Calculated properties

1. Cs2TaCl6 in I4/mmm: MS2 (remark: doubtful: the average over energy may be far from the value at the Fermi level itself, and can even change the other way) density of states within about 0.4 eV of the Fermi level 0.560 states/eV per atom